Calculated properties

According to phonons alone in PBEsol, at 300 K, strontium digallide in P6/mmm has a 300 K mean free path of conduction electrons of 6.8 nm.
According to r²SCAN, the (010) surface plane of AsHS₂ in Cc has a specific surface energy of 0.1 J m⁻².